Task: estimate the DFT-r2SCAN result for Ba2BiTaO6 (space group C2/m) (+3% biaxial strain in the (100) plane, other dimensions held).
Answer: elastic strain energy 27.40 meV per atom and average in-plane stress (tensile positive) 8.555 GPa